First-principles data

Formula & Space group & System & Method & Remark & Result \\
\hline
RuCo$_{3}$Zr$_{3}$Mg & Cm & - & r2SCAN & - & volume per atom 15.9 A^3/atom \\
In$_{3}$Au & Pmmn & - & PBEsol & - & bulk modulus B 57 GPa \\
ZnMg$_{4}$SSe$_{4}$ & P1 & - & PBEsol & - & conduction-band effective mass 0.18 m_e \\
Zn$_{3}$Ni$_{12}$Ge & Im-3m & - & MACE-MPA-0 (machine-learned potential) & - & Hill-averaged shear modulus G$_{H}$ 66.36 GPa; Hill Young's modulus E$_{H}$ 175.4 GPa; highest Gamma-point phonon wavenumber of the calculated cell 252.6 1/cm; formation energy referenced to the Pm-3m phases of Ni$_{3}$Ge and Ni$_{3}$Zn -8.101 meV per atom; VRH Poisson's ratio 0.321; polycrystalline P-wave velocity 5.343 km s⁻¹ \\
PtSrBa & F-43m & (110) surface, 5.3 Å slab & r2SCAN & - & surface energy 0.48 J/m2 \\
TaBa$_{2}$RbO$_{5}$ & Immm & (100) surface, 4.0 Å slab & MACE-MPA-0+D3(BJ) (machine-learned potential) & - & surface energy 0.57 J/m2 \\
Fe4Co5Al3 & Imm2 & - & PBEsol & - & volume per atom 11.1 A^3/atom \\
AgY$_{5}$Mg$_{4}$ & P4/mmm & lanthanum replacing yttrium (site 3 of 3), 1 out of 20 & r2SCAN & - & DOS within ~0.4 eV of E$_{F}$ 0.933 states/eV per atom \\
güggenite (Cu$_{2}$MgO$_{3}$) & - & - & MN15-L & - & DOS within ~0.4 eV of E$_{F}$ 0.336 states/eV per atom \\
SrAu4Sb & F-43m & neutral Sb vacancy, 24-atom cell & PBEsol & - & DOS within ~0.4 eV of E$_{F}$ 0.358 states/eV per atom \\
Ga$_{6}$InAsSb$_{6}$ & Cm & neutral gallium vacancy defect (site 2 of 6), supercell of 42 atoms & HSE06 & - & theoretical maximum bandgap in the neighbourhood of the Fermi energy 0.561 eV; theoretical HOMO-LUMO gap 0.000 eV \\
AlAgS$_{2}$ & P3m1 & titanium replacing silver, 1 out of 9 & PBEsol+DMFT & - & largest screened d-shell local moment in the paramagnetic phase 2.676 Bohr magnetons; largest unscreened (instantaneous) d-shell local moment 2.800 Bohr magnetons \\
Ir$_{5}$TiSc$_{4}$ & P4/mmm & - & r²SCAN+SOC & doubtful: it includes the strain energy of another functional's geometry & ΔH$_{f}$ -1.07 eV per atom \\
Sn$_{5}$GaAu$_{4}$Pt$_{2}$ & P1 & middle pair & HSE06 & doubtful: it includes the strain energy of another functional's geometry & pair interaction energy (negative = attractive) 0.048 eV \\
Cu$_{3}$Ni & R-3m & (11-20) surface, 3.7 Å slab & r2SCAN & - & largest local spin magnetic moment μ$_{spin}$ 0.734 Bohr magnetons \\
AgAl6 & R-3m & - & LDA & - & DOS within ~0.4 eV of E$_{F}$ 0.338 states/eV per atom \\
Pt$_{3}$IrCa$_{2}$Si$_{4}$ & P-4m2 & neutral calcium vacancy defect, supercell of 30 atoms & PBEsol & - & DOS within ~0.4 eV of E$_{F}$ 0.373 states/eV per atom \\
PtSn$_{2}$HfSe$_{8}$ & - & gallium replacing tin (site 2 of 2) in a sheet, 1 out of 6 & r²SCAN+D3(BJ)-ATM & - & ΔE$_{sub}$ 0.55 eV \\
La$_{2}$BaO$_{4}$ & Fd-3m & yttrium replacing lanthanum, 1 out of 8 & PBEsol & - & ΔE$_{sub}$ -0.46 eV \\
CuRh$_{5}$ & C2/m & (110) surface, 13.6 Å slab & PET-OMAD-S (machine-learned potential) & - & surface energy 2.62 J/m2 \\
Zn$_{2}$Hf$_{3}$ & P4/mmm & (110) surface, 9.1 Å slab & r2SCAN & - & DOS within ~0.2 eV of E$_{F}$ 0.886 states/eV per atom \\
Y$_{3}$GeTe$_{2}$ & Immm & (100) surface, 6.3 Å slab & SOGGA & - & theoretical energy gap 0.00 eV \\
Rh$_{4}$MnTi$_{5}$ & P4/mmm & - & HSE03 & - & DOS within ~0.2 eV of E$_{F}$ 0.499 states/eV per atom \\
Sr$_{2}$Sb$_{2}$O$_{2}$Te$_{3}$ & C2/m & - & MACE-MPA-0+D3(BJ) (machine-learned potential) & - & volume per atom 26.3 A^3/atom \\